First-principles data

[r2SCAN+rVV10] Ca6CuN (C2/m): reflectance (450 nm) = 30 %, reflectance (550 nm) = 53 %, reflectance (633 nm) = 59 %, reflectance (650 nm) = 60 %
[r2SCAN] Ca3Zn9Ga2 (Immm): reflectance (450 nm) = 69 %, reflectance (550 nm) = 68 %, reflectance (633 nm) = 68 %, reflectance (650 nm) = 68 %
[r2SCAN] LaGaSn (Cc): reflectance (450 nm) = 52 %, reflectance (550 nm) = 49 %, reflectance (633 nm) = 50 %, reflectance (650 nm) = 49 %
[r2SCAN] Y2MgZrN (P4/mmm): reflectance (450 nm) = 49 %, reflectance (550 nm) = 46 %, reflectance (633 nm) = 43 %, reflectance (650 nm) = 44 %
[r2SCAN+rVV10] La8As3Te4S (R-3m): reflectance (450 nm) = 26 %, reflectance (550 nm) = 24 %, reflectance (633 nm) = 16 %, reflectance (650 nm) = 14 %
[r2SCAN] neptunium hexaboride (NpB6) (Pm-3m): reflectance (450 nm) = 30 %, reflectance (550 nm) = 41 %, reflectance (633 nm) = 45 %, reflectance (650 nm) = 46 %
[r2SCAN] Ti2W2Rh (I4/mmm): reflectance (450 nm) = 56 %, reflectance (550 nm) = 60 %, reflectance (633 nm) = 61 %, reflectance (650 nm) = 61 %
[r2SCAN] Mg3Rh4Si (I4/mmm): reflectance (450 nm) = 50 %, reflectance (550 nm) = 54 %, reflectance (633 nm) = 55 %, reflectance (650 nm) = 55 %
[r2SCAN] La2Cu7In3 (P2/m): reflectance (450 nm) = 51 %, reflectance (550 nm) = 55 %, reflectance (633 nm) = 57 %, reflectance (650 nm) = 58 %
[r2SCAN] TiNiRhGa (I-4m2): reflectance (450 nm) = 50 %, reflectance (550 nm) = 56 %, reflectance (633 nm) = 51 %, reflectance (650 nm) = 51 %
[r2SCAN] Pd4Ga3Al (R3): reflectance (450 nm) = 53 %, reflectance (550 nm) = 60 %, reflectance (633 nm) = 53 %, reflectance (650 nm) = 53 %
[r2SCAN] Nb6IrPt (Pm-3): reflectance (450 nm) = 67 %, reflectance (550 nm) = 66 %, reflectance (633 nm) = 67 %, reflectance (650 nm) = 67 %
[r2SCAN] MgZr2Se4 (P2/m): reflectance (450 nm) = 23 %, reflectance (550 nm) = 34 %, reflectance (633 nm) = 24 %, reflectance (650 nm) = 21 %
[r2SCAN] Y2Au4Ga3Ge (P-4m2): reflectance (450 nm) = 49 %, reflectance (550 nm) = 55 %, reflectance (633 nm) = 60 %, reflectance (650 nm) = 61 %
[r2SCAN] La4Pd2In5 (P2/m): reflectance (450 nm) = 47 %, reflectance (550 nm) = 53 %, reflectance (633 nm) = 57 %, reflectance (650 nm) = 58 %
[r2SCAN] Mg2AuGa2 (C2/m): reflectance (450 nm) = 71 %, reflectance (550 nm) = 67 %, reflectance (633 nm) = 65 %, reflectance (650 nm) = 65 %
[r2SCAN] TaNb (Pm-3m): reflectance (450 nm) = 49 %, reflectance (550 nm) = 43 %, reflectance (633 nm) = 50 %, reflectance (650 nm) = 53 %
[r2SCAN] La2CeYN4 (P2/m): reflectance (450 nm) = 27 %, reflectance (550 nm) = 26 %, reflectance (633 nm) = 20 %, reflectance (650 nm) = 18 %
[r2SCAN] CuZnAl (P2_1/m): reflectance (450 nm) = 76 %, reflectance (550 nm) = 71 %, reflectance (633 nm) = 69 %, reflectance (650 nm) = 69 %
[r2SCAN] PdPtZn (I4mm): reflectance (450 nm) = 54 %, reflectance (550 nm) = 59 %, reflectance (633 nm) = 62 %, reflectance (650 nm) = 63 %
[r2SCAN] Mn2Co2RhPtAl2 (P-4m2): reflectance (450 nm) = 47 %, reflectance (550 nm) = 48 %, reflectance (633 nm) = 45 %, reflectance (650 nm) = 45 %
[r2SCAN] Sc2Pd3Cu4 (C2/m): reflectance (450 nm) = 51 %, reflectance (550 nm) = 48 %, reflectance (633 nm) = 46 %, reflectance (650 nm) = 46 %
[r2SCAN] MgRuSi (Pnma): reflectance (450 nm) = 42 %, reflectance (550 nm) = 51 %, reflectance (633 nm) = 56 %, reflectance (650 nm) = 57 %
[r2SCAN] Sc10Ge6C (P-31m): reflectance (450 nm) = 46 %, reflectance (550 nm) = 47 %, reflectance (633 nm) = 46 %, reflectance (650 nm) = 46 %